{"compound": "AgSe", "space_group": "F4̄3m", "method": "PBEsol", "volume per atom [Å³/atom]": 25}
{"compound": "ZrPtS₄", "space_group": "C2/m", "system": "ε_biax = +1.5% in the (100) plane", "method": "PBE+D3(BJ)", "volume per atom [Å³/atom]": 20}
{"compound": "Al3NAs2", "space_group": "I-4m2", "method": "PW91", "volume per atom [Å³/atom]": 18}
{"compound": "In₂GaAs₃", "space_group": "P3m1", "method": "PET-OMAD-S (machine-learned potential)", "volume per atom [Å³/atom]": 26}